{"compound": "shorted metal-ferroelectric-metal structure of Pca2_1 Hf0.5Zr0.5O2(001) with Ti-terminated TiN(111) as top and bottom electrodes", "system": "8 cation planes thick, ordered alloy, rock-salt TiN strained to fit the film, abrupt single-domain model, polarization counted from cubic fluorite, with 1/2 O removed and 1/2 F added for each outermost cation at its top interface, polarized away from the top interface", "method": "r²SCAN+rVV10", "remark": "the same calculation in HSE06 missed its lab check; the film became distorted at an interface", "Φ_n (P pointing away from the interface) [eV]": 0.93, "n-type Schottky barrier with polarisation pointing towards the interface [eV]": 0.41, "p-type Schottky barrier with polarisation pointing away from the interface [eV]": 3.65, "depth of the valence-band maximum below the electrode Fermi level (P toward the interface) [eV]": 4.17}